SiGe in Pmma was studied in GFN1-xTB (tight binding), where its ΘD (elastic) equals 381.6 K.

Within HISS, SnPtU in P-62m (+1.5% uniaxial strain along [1-100], other dimensions held) is found to have a magnetic moment per atom of 1.04 μB/atom.

ZrYN₂ in P4/mmm was studied in DFT (LDA), where its density of states within about 0.2 eV of the Fermi energy equals 0.223 states/eV per atom and its mean carrier speed at the Fermi energy equals 8.926 10⁵ m/s.

Si3GeC4 in Amm2 (at 3 GPa) was studied in GFN1-xTB (tight binding), where its volume per atom equals 11.9 Å3/atom.